DFT results

Zr₂CI₂ [P3̄m1] / linear response in PBEsol / total EPC strength 0.09
Cu₂SrO₄ [Ibam] / PBEsol / mean atomic volume 13.7 Å³ per atom
BaRa₂F₆ [P3̄m1] / HSE06 / calculated bandgap energy 8.10 eV
AuRbCl₃ [Pm3̄m] / r2SCAN+rVV10 / mean atomic volume 25.9 Å³ per atom
CaNiAu2 [Cmcm] / r2SCAN / total solar absorptance of a smooth, flat surface 42 % / plasmonic FOM (−Re ε/Im ε) at 633 nm 0.17 / power reflection coefficient at 633 nm 56 % / visible light transmission (VLT) at 10 nm film thickness 27 % / polarised reflectance contrast ΔR at 633 nm 12 points / median-to-maximum ratio of the plasma frequencies along the three principal axes 0.86
LuHS [P6̄m2] / r2SCAN+D4, averaged at 300 K / direction-averaged hole mass 0.23 m_e
CdPd₂Ca₂ [Immm] / phonons alone in PBEsol, at 300 K / electron λ_mfp(300 K) 19.1 nm
Hg₂Ag₂LaCs [P3̄m1] / r2SCAN / ΔE_f -0.28 eV per atom